At the rev-vdW-DF2//r2SCAN+rVV10 level, XeF<sub>2</sub> precursor or reactant on an unpassivated α-Al<sub>2</sub>O<sub>3</sub>(0001) surface (molecular adsorption, coverage 0.73 nm⁻²) (remark: not checked against measurements; at best metastable, as a reacted form is lower in r2SCAN+rVV10) shows an adsorbate binding energy E<sub>b</sub> (more negative = stronger binding) of -1.35 eV.

According to scalar-relativistic Hartree-Fock, the B–Ta pair (neutral atoms, isolated) (lowest-energy state found, with respect to the isolated atoms) (remark: not checked against measurements) has a pair interaction energy at an interatomic distance of 0.45 Å of 784.3 eV, a pair interaction energy at an interatomic distance of 0.5 Å of 571.8 eV and a pair interaction energy at an interatomic distance of 0.6 Å of 322.4 eV.

At the r2SCAN-D4//ωB97X-D3(BJ) level, the InBr<sub>3</sub>⁻ + InBr<sub>3</sub> product channel of electron attachment to [InBr<sub>3</sub>]2 in the gas phase (remark: not checked against measurements) shows a thermodynamic threshold energy at 0 K of -1.37 eV.

At the LAK on r2SCAN geometries level, an In atom (bonded to 6 O; to 5 O without the defect; 3.78 Å from the defect) at interstitial H (charge -1; as a hydroxyl; nearest metals In at 2.6 Å, Zn at 2.6 Å, Ga at 2.7 Å, Ga at 2.8 Å and In at 3.0 Å) in amorphous InGaZnO4 (remark: such values missed their lab check, which had only other elements; a learned potential made the glass; metals trap two of the electrons, and in HSE06 such forms are almost never as stable as charge +1; includes a lasting rearrangement of the glass) shows a quadrupole coupling constant C_Q of ¹¹⁵In of 283 MHz.

According to scalar-relativistic MP2, the P–Hf pair (neutral atoms, isolated) (lowest-energy state found, with respect to the isolated atoms) (remark: not checked against measurements; lacks spin-orbit coupling, which matters here) has a pair interaction energy at an interatomic distance of 1.8 Å of -0.839 eV and a pair interaction energy at an interatomic distance of 2 Å of -3.574 eV.

According to LAK on r2SCAN geometries, an In atom (neighbours O at 2.04, 2.16, 2.31 and 2.41 Å; nearest metal Zn at 3.22 Å; 1.83 Å from the defect) with the most spin in its sphere at an O vacancy (charge +1; the missing O was bonded to 1 In and 3 Zn; nearest metals In at 1.8 Å, Zn at 1.9 Å, Zn at 2.2 Å, Zn at 2.6 Å and Zn at 3.3 Å) in a-In-Zn-O (cation ratio In:Zn = 1:1) (remark: not checked against measurements; a learned potential made the glass; it may ionize in a larger cell; the isotropic part lacks core polarization; this form is never the stable one in HSE06) has an isotropic ¹¹⁵In HFCC of 3704 MHz, a smallest-magnitude eigenvalue of the In-115 hyperfine matrix of 3621 MHz, an A<sub>mid</sub>(¹¹⁵In) (hyperfine principal value of intermediate magnitude) of 3627 MHz and a principal ¹¹⁵In hyperfine coupling constant of greatest magnitude of 3864 MHz.

According to r2SCAN-D4/SMD//B3LYP-D4, the aqueous SiF<sub>3</sub>-H + HF reaction (Si-H cleavage) (plus 3 explicit H2O, etchant conc. 1 M, proceeding associatively) (remark: this method missed its lab check; in ωB97M-V/SMD it lies below a neighboring minimum, so is no barrier from that side) has a ΔG<sub>TS1</sub> vs. isolated reactants (Si–F bond making plus 2 H transfers, T = 25 °C) of 20.4 kJ mol⁻¹.

According to r2SCAN, tetragonal MoSi<sub>2</sub> (I4/mmm) (C11b, tension ∥ [100] plus a constant hydrostatic stress σ<sub>h</sub> = 2 GPa (tensile), other σ<sub>ij</sub> relaxed, σ and ε referenced to the state under σ<sub>h</sub> alone) (remark: past the first instability in r2SCAN) has a deformation enthalpy at 15% elongation of 271.2 meV per atom, a deformation enthalpy at 16.6% elongation of 319.9 meV per atom, a deformation enthalpy at 17.5% elongation of 349.3 meV per atom, a deformation enthalpy at 18.1% elongation of 368.2 meV per atom, a deformation enthalpy at 18.8% elongation of 386.5 meV per atom and a deformation enthalpy at 20% elongation of 419.9 meV per atom.

At the r2SCAN ΔSCF on r2SCAN+rVV10 geometries level, a C atom (bonded to H and 2 N; C-N 1.33 Å) of intact adsorbed 1,2,4-triazole on dried amorphous SiO2, with strained, exposed Si and 1.4 free OH per nm² (coverage 0.69 per nm²) (remark: its lab check passed, but had no case like this; one small patch, and a learned potential made the glass; the surface is metastable, as it has a lower form; less sure, as electrons probably drifted into a level that the hole pulls down) shows a C 1s core-electron binding energy (CEBE) from the adsorbate-free substrate's vacuum level on a scale anchored to one measured line of 294.30 eV.

According to RPBE//r2SCAN+rVV10, HF-modified AlN(0001) (1.0 HF adsorbed per nm², top Al initially 75% NH<sub>2</sub>-capped and 25% NH<sub>3</sub>-capped) (simulation cell with a 1.00 nm² cross-section parallel to the surface) (remark: the polar slab has an unscreened field) has a modification-induced vacuum level shift, measured against the potential deep inside the slab of 0.03 eV.

According to r2SCAN + transition-state theory with r2SCAN vibrations, a missing Ti atom (V<sub>Ti</sub>) in orthorhombic TiAl<sub>2</sub> (Cmmm) (with lattice parameters ordered a < b) (remark: this method missed its lab check on diffusion in compounds; a lower path may exist; uses lower magnetic states in which it wasn't relaxed) has a log10 of the defect diffusion coefficient along the c axis in cm²/s at 300 °C of -30.1.

At the ωB97M-V/SMD//B3LYP-D4 with 12 explicit outer waters level, aqueous [AlCl2(H2O)4]⁺ (octahedral, singlet) (remark: a structure keeps a stray imaginary mode) shows a combined IAO charge of all outer-sphere H2O molecules of 0.60 e.

At the PBEsol level, a Sb dopant on a Si site (Sb<sub>Si</sub>) in zinc-blende SiC (net charge +1 e) (remark: from a small supercell, whose images affect the defect strongly) shows a d(Sb–C) for the 4 closest C atoms of 2.06 Å and a Sb–C stretching force constant for the 4 nearest C neighbors of 13.6 eV/Å².

According to ωB97M-V//r2SCAN+rVV10, the reaction SiH2(g) + H* → SiH3* (insertion in a surface bond) at a surface Si atom on Si(001)-(2×1):H with a single Ge atom directly beneath the reaction site (cell cross-section 2.36 nm² parallel to the surface) (remark: not checked against measurements; a structure isn't fully relaxed) has an E<sub>rxn</sub> (product vs. separated reactants) of -2.67 eV.

At the optB86b-vdW on r2SCAN geometries level, vacancy-mediated Si diffusion in cubic AlNi (Pm-3m) (Al-site substitutional–vacancy pair, vacancy also on the Al site) (remark: not checked against measurements) shows an impurity–vacancy binding energy (positive if attractive) of 0.10 eV.

At the ωB97M-V//ωB97X-D3(BJ) level, the gas-phase dissociation CuCp(PMe3)⁺ → Cu(PMe3)⁺ + Cp (remark: not checked against measurements) shows an energy of dissociation at 0 K of 1.92 eV.

At the ωB97M-V//ωB97X-D3(BJ) level, gaseous Zr(SH)2 (name: bis(sulfanyl)zirconium) (remark: not checked against measurements) shows an anion vertical electron detachment energy (VEDE) of 1.60 eV.

According to ωB97M-V//ωB97X-D3(BJ), the gas-phase reaction TiClI⁻ → TiI⁻ + Cl (remark: not checked against measurements; a ground state's spin is unsure) has an energy of dissociation at 0 K of 5.15 eV.

At the ωB97M-V/SMD//B3LYP-D4 level, the Sc<sub>2</sub>O<sub>3</sub> model cluster Sc(OH)F(H<sub>2</sub>O)-OSc(OH)<sub>2</sub>(H<sub>2</sub>O) at the third transition state of its scandium–oxygen bond cleavage by HCl in aqueous medium (3 further explicit waters, etchant at 1 mol/L, its parts already together, a path on which the metal first binds the new group; at this point: Sc-O breaks) shows a bond order (Wiberg) of the Sc–O linkage to the departing fragment of 0.04, a central Sc atomic charge (IAO) of 1.34 e and an intrinsic atomic orbital (IAO) charge of the departing oxygen of -0.70 e.

According to r2SCAN, an extra Co atom in amorphous TiO2 (mean over cells' lowest sites) (remark: not checked against measurements; a learned potential made the glass) has a (3+/2+) CTL above the VBM of 1.13 eV.

At the rev-vdW-DF2 level, solid Ga2(C8H14BO)2(tBu)4 (C8H14BO has SMILES [O-]B1C2CCCC1CCC2) (molecular crystal, space group P1, 1 formula unit per primitive cell) shows a ρ<sub>calc</sub> of 1.319 g cm⁻³.

According to RPBE + harmonic transition-state theory on rescaled r2SCAN geometries and vibrations, interstitial N diffusion in cubic TaC (Fm-3m) (remark: not checked against measurements; most of the impurity would be trapped at vacancies, so a measured diffusivity would be lower) has a log₁₀ D (D in m²/s) at 100 °C of -20.4, a log₁₀ D (D in m²/s) at 400 °C of -14.3, a log₁₀ D (D in m²/s) at 800 °C of -11.4, a diffusion E<sub>a</sub> (local Arrhenius slope, 400 °C) of 1.03 eV and a log10 of the diffusion pre-exponential factor D<sub>0</sub> (m²/s) at 400 °C of -6.6.

At the PBE0-D3(BJ)//ωB97X-D3(BJ) level, the gas-phase dissociative ionization e⁻ + RhFCl2 → RhFCl + Cl⁺ + 2 e⁻ (remark: not checked against measurements) shows a thermodynamic threshold energy at 0 K of 15.09 eV.

According to HSE06+D3(BJ)//r2SCAN+rVV10, a 2-atom Cu cluster on Si(100)-(2×1), with one NH2 and one H on each dimer, and every NH2 on the same side of the row (unreacted with the surface) (remark: the same calculation in r2SCAN+rVV10 missed its lab check; may include a change of the surface itself; an atom lies within the surface; a much lower form may have been missed; rests on an intact structure that is metastable against reacting with the surface; the heaped form may be barely stable, or a saddle) has an energy of the heaped or upright form less the flat-lying form of 1.17 eV.

At the PBEsol level, rutile-structured TiO<sub>2</sub> with W-for-Ti and N-for-O substitutions (1 and 2, respectively, per 8-f.u. supercell) (Cm symmetry, lowest in energy of the configurations tested, zero-stress cell, axes as in ideal rutile (a ≤ b), single domain at constant strain and 0 K) (remark: the same calculation in r2SCAN+rVV10 missed its lab check; the cell is polar, so this may be a frozen ferroelectric's response; undoped rutile TiO2 comes out much too soft) shows a Tr(ε<sub>static</sub>)/3 of 215, an a-axis static dielectric constant of 210, a static dielectric constant along b of 210 and a static permittivity ε<sub>c</sub> of 226.

At the scalar-relativistic LDA level, the Si–I pair (neutral atoms, isolated) (collision: head-on, energy: CM frame, electronic state: lowest found) (remark: not checked against measurements) shows a classical turning point at 1000 eV of 0.560 Å and a classical turning point at 3000 eV of 0.376 Å.

According to r2SCAN, an In atom (bonded to 6 O; 3.57 Å from the defect) at interstitial H (charge -1; as H on metal; nearest metals Ga at 1.6 Å, Zn at 2.0 Å, Zn at 2.1 Å, Zn at 3.2 Å and Zn at 3.3 Å) in amorphous oxide with a metal composition of In:Ga:Zn = 1:3:6 (remark: not checked against measurements; a learned potential made the glass; usually not the lowest form at this charge; without the cell's charged background, about 0.2 eV higher per unit of positive charge; with the core hole its sign may differ) has an initial-state indium 1s core-electron binding energy minus its mean value in the film without defects of -0.21 eV and a defect-induced initial-state shift in the In 1s binding energy of the same atom of -0.42 eV.

At the HSE06 level, a single F-for-O substitution in an amorphous oxide with cation composition In:Ga:Zn = 1:1:4 (O position with first-shell Ga at 1.85, 1.85 Å and Zn at 1.92 Å in the undefected host, E<sub>F</sub> at the CB minimum, (1/2)F<sub>2</sub> and (1/2)O<sub>2</sub> as energy references) (remark: a learned potential made the glass; not checked against measurements; one site in one model) shows a defect formation energy, q = +1 of -0.31 eV.

At the HSE06 level, a trivalent silicon center (three Si-Si back bonds) plus added oxygen near the (001) Si/HfO<sub>2</sub> boundary (0.6 Å inside the Si from interface 1, where its top (001) surface meets HfO<sub>2</sub>) (remark: one site in one model; shallow levels aren't counted; a lower structure may be missing; the passivant also bonds to other atoms) shows a stable defect charge state q from VBM to CBM of Si of -1 e.

According to r2SCAN, B-substituted polar orthorhombic Hf<sub>0.5</sub>Zr<sub>0.5</sub>O<sub>2</sub> with B on 12.5% of cation sites and 3.12% of the O sites vacant to compensate it (cell and ions relaxed to zero stress, single Hf<sub>14</sub>Zr<sub>14</sub>B<sub>4</sub>O<sub>62</sub> SQS cell, single-domain state, 1 along the long axis, 3 along P measured from the fluorite phase) (remark: not checked against measurements) has an elastic stiffness coefficient c44 (Voigt notation) of 62 GPa, an elastic stiffness coefficient c55 (Voigt notation) of 56 GPa and an elastic stiffness coefficient c66 (Voigt notation) of 67 GPa.

At the a collision-limit estimate on PBE0-D3(BJ) level, the gas-phase reaction [BiCl3]2 → 2 BiCl3 (remark: not checked against measurements) shows a log10 k<sub>∞</sub> (s⁻¹), upper bound, 200 °C of 12.4.

At the r2SCAN+rVV10 level, pyridine adsorbed on bare rutile TiO2(110) (molecular adsorption, coverage 0.87 nm⁻²) (remark: depends on the slab's thickness) shows an adsorbate binding energy E<sub>b</sub> (more negative = stronger binding) of -1.52 eV.